First-principles data

monoclinic Pd3Pt3Ge8 in P2/m; MACE-MPA-0 (machine-learned potential); shear modulus (Hill average) 21.07 GPa; Young's modulus (Hill average) 59.45 GPa; highest zone-centre vibration of the computed cell 213.7 cm⁻¹; energy of mixing from Pt3Ge4 and Pd3Ge4 in the R-3m structure -2.192 meV/atom; Poisson's ratio (Hill average) 0.411; longitudinal speed of sound in a polycrystal 3.758 km/s
orthorhombic ZrSnS3Se in Pmn21, 2D slab, 2-layer; HISS+SOC (remark: doubtful); ionization energy 7.14 eV
monoclinic CdClI in P21/m, 2D slab, 3-layer; MVS; ionization energy 7.03 eV
orthorhombic Ni3Cu2Ga in Cmmm, neutral nickel monovacancy (VNi) (next to 6 Cu, 2 Ga and 4 Ni), 36 atoms/cell; r²SCAN+rVV10; density of states within about 0.4 eV of the Fermi level 0.651 states/eV per atom